When GaB3Sb4 [Pmm2] is calculated with r²SCAN, the maximum phonon frequency at Γ (simulation cell) is 589.6 cm^-1.
When In2GaAlSe4 [C2] (ε_biax = +4.5% in the (001) plane) is calculated with LDA, the average volume per atom is 27.3 Å³ per atom.
We ran r²SCAN+rVV10 on CuGeAsSe [R3m] and found that its average volume per atom is 21.5 Å³ per atom.
When Ga4AlAsSb4 [R3m] is calculated with PET-OMAD-S (machine-learned potential), the average volume per atom is 27.5 Å³ per atom.